Computed values

| crystal | system | functional | remark | result |
|---|---|---|---|---|
| Cu(hfac)(vtms) adsorbed on Al-terminated θ-CuAl2(001) precovered with 5.5 CH3 per nm² | 1.83 nm² cell, hfac: hexafluoroacetylacetonate, vtms: vinyltrimethylsilane, SiC5H12 | rev-vdW-DF2 | the surface itself rearranges; the layer rearranges into a higher form than its reference, and a lower one may exist; it may split as it lands | Cu–O bond distance in the adsorbate 2.14 angstrom; longest O-C bond length in the adsorbate 1.43 angstrom; longest C-F bond length in the adsorbate 1.37 angstrom |
| CuO(iPr-amd) adsorbed on Cu(111) | iPr-amd: N,N'-diisopropylacetamidinate | rev-vdW-DF2 | - | Cu–O bond distance in the adsorbate 1.83 angstrom |